Computed values

formula & symmetry & experimental value & method & result \\
\hline
orthorhombic SrCl$_2$ & Pnnm & SrCl2 (Fm-3m): density = 3.05 g/cm³ (given as specific gravity), cohesive energy = 302.7 kcal/mol (298 K) & DFT-r2SCAN & volumetric mass density 2.67 g/cm3; energy of cohesion 4.27 eV atom⁻¹ \\
rhombohedral CoAl$_3$O$_6$ & R$\bar{3}$ & - & DFT-r2SCAN & volumetric mass density 4.60 g/cm3; signed distance to the hull of all other phases (positive above) 26 meV/atom; energy of cohesion 6.04 eV atom⁻¹ \\
orthorhombic HfFeB$_2$ & Pnma & - & DFT-r2SCAN & volumetric mass density 10.37 g/cm3; signed distance to the hull of all other phases (positive above) 161 meV/atom; energy of cohesion 6.49 eV atom⁻¹; DOS(E$_F$) 0.17 per eV per atom \\
tetragonal Fe$_2$Ni & I4/mmm & - & DFT-r2SCAN & volumetric mass density 8.24 g/cm3; signed distance to the hull of all other phases (positive above) 26 meV/atom; energy of cohesion 4.71 eV atom⁻¹; DOS(E$_F$) 0.66 per eV per atom \\
monoclinic Hf$_5$C$_2$ & Cm & - & DFT-r2SCAN & volumetric mass density 12.66 g/cm3; signed distance to the hull of all other phases (positive above) 20 meV/atom; energy of cohesion 7.36 eV atom⁻¹; DOS(E$_F$) 0.40 per eV per atom \\
FeRhAl2 & P4/mmm & - & DFT-r2SCAN & volumetric mass density 6.83 g/cm3; signed distance to the hull of all other phases (positive above) 35 meV/atom; energy of cohesion 4.99 eV atom⁻¹; DOS(E$_F$) 0.17 per eV per atom \\
K2Li2Ti3Te6 & R-3m & - & DFT-r2SCAN & volumetric mass density 4.57 g/cm3; signed distance to the hull of all other phases (positive above) 65 meV/atom; energy of cohesion 3.50 eV atom⁻¹; DOS(E$_F$) 0.29 per eV per atom \\
Au4PCl & P-1 & - & r2SCAN+rVV10 & volumetric mass density 11.40 g/cm3; signed distance to the hull of all other phases (positive above) 68 meV/atom; energy of cohesion 3.51 eV atom⁻¹; DOS(E$_F$) 0.21 per eV per atom \\